| Compound | System | Method | Remark | ²H quadrupole coupling constant C_Q [MHz] | Quadrupole asymmetry parameter η |
|---|---|---|---|---|---|
| indium gallium oxide (amorphous, 3 In per 1 Ga) | H atom (neighbours Ga at 1.54 Å (which has 3 O); nearest O at 2.46 and 2.63 Å) at interstitial H (charge -1; as H on metal; nearest metals Ga at 1.5 Å, Ga at 3.0 Å, In at 3.0 Å, Ga at 3.1 Å and Ga at 3.2 Å) | LAK on r²SCAN geometries | such values missed their lab check, which had only other elements; a learned potential made the glass; usually not the lowest form at this charge | 0.088 | 0.03 |